Calculated properties

Within DFT-r2SCAN, HgZn$_{3}$Te$_{4}$ [No. 25] is found to have a bulk modulus B of 47 GPa.

Within PET-OMat-S (machine-learned potential), Co2Pt3Ni4 [C2/m] is found to have a bulk modulus B of 193 GPa.

Within DFT-PBEsol, Y$_{2}$CuGa [No. 123] is found to have a bulk modulus B of 74 GPa.

Within DFT-r2SCAN, LaCo$_{2}$SiN [No. 63] is found to have a bulk modulus B of 154 GPa.